DFT results

Q: What does MS1 give for a (0001) film of Sc4Co2Au (about 14 Å thick (on the ordered crystal's own axes), with Zr for the outermost Sc)?
A: The density of states within about 0.2 eV of the Fermi level is 0.527 states/eV per atom.

Q: What does MS0 give for Mg3Zn2 (space group Immm)?
A: The density of states within about 0.2 eV of the Fermi level is 0.309 states/eV per atom.

Task: estimate the DFT-HSE06 result for SrZn3(11-20) (space group R-3m) (8.6-Å-thick slab).
Answer: density of states within about 0.2 eV of the Fermi level 0.404 states/eV per atom

Task: estimate the DFT (LDA) result for CHf2Sn(11-20) (space group R3m) (4.9-Å-thick slab).
Answer: density of states within about 0.2 eV of the Fermi level 0.711 states/eV per atom